{"formula": "Sb4P6Se18", "sg": "P21/c", "case": "Se vacancy (VSe), Wyckoff position 4e at (0.13, 0.15, 0.06)", "xc": "r2SCAN+rVV10 with HSE06 band edges", "(2+/0) level relative to the valence band maximum [eV]": 0.38, "(2+/0) level's depth below the conduction band minimum [eV]": 1.69}
{"formula": "MgHg3S4", "sg": "P-43m", "case": "Hg on Mg's site", "xc": "DD-RSH-CAM", "remark": "further charges may be stable", "(3+/2+) level relative to the valence band maximum [eV]": 0.07, "(3+/2+) level's depth below the conduction band minimum [eV]": 1.64, "(2+/0) level relative to the valence band maximum [eV]": 0.37, "(2+/0) level's depth below the conduction band minimum [eV]": 1.33}
{"formula": "Ti3WP6O24", "sg": "R3", "case": "Ti-on-W antisite defect (TiW)", "xc": "HSE06", "remark": "further charges may be stable", "(+/2-) level relative to the valence band maximum [eV]": 0.94, "(+/2-) level's depth below the conduction band minimum [eV]": 2.99}
{"formula": "zinc-blende AlAs", "sg": "F-43m", "case": "Al-on-As antisite defect (AlAs)", "xc": "r2SCAN with HSE06 band edges", "(2+/+) level relative to the valence band maximum [eV]": 0.20, "(2+/+) level's depth below the conduction band minimum [eV]": 1.90, "(+/0) level relative to the valence band maximum [eV]": 0.71, "(+/0) level's depth below the conduction band minimum [eV]": 1.38, "(0/-) level relative to the valence band maximum [eV]": 1.07, "(0/-) level's depth below the conduction band minimum [eV]": 1.02}
{"formula": "HfNa2Si2O7", "sg": "P-1", "case": "Na vacancy (VNa), 2i position, fractional coordinates 0.24, 0.39, 0.11", "xc": "r2SCAN with HSE06 band edges", "remark": "further charges may be stable", "(0/-) level relative to the valence band maximum [eV]": 1.39, "(0/-) level's depth below the conduction band minimum [eV]": 5.09}
{"formula": "Al7BN8", "sg": "Cm", "case": "Sb on Al's site, site 4b at 0.34 0.24 0.17", "xc": "HSE06", "(2+/+) level relative to the valence band maximum [eV]": 2.73, "(2+/+) level's depth below the conduction band minimum [eV]": 2.32, "(+/0) level relative to the valence band maximum [eV]": 2.80, "(+/0) level's depth below the conduction band minimum [eV]": 2.26, "(0/2-) level relative to the valence band maximum [eV]": 4.44, "(0/2-) level's depth below the conduction band minimum [eV]": 0.62}
{"formula": "CaS2C2N2", "sg": "C2/c", "case": "Ca vacancy (VCa)", "xc": "HSE06", "(0/-) level relative to the valence band maximum [eV]": 1.03, "(0/-) level's depth below the conduction band minimum [eV]": 3.57, "(-/2-) level relative to the valence band maximum [eV]": 1.21, "(-/2-) level's depth below the conduction band minimum [eV]": 3.38}
{"formula": "beta-Ga2O3", "sg": "C2/m", "case": "Cl–H defect pair (Cl(O)–H(i))", "xc": "PBE0", "(2+/0) level relative to the valence band maximum [eV]": 4.52}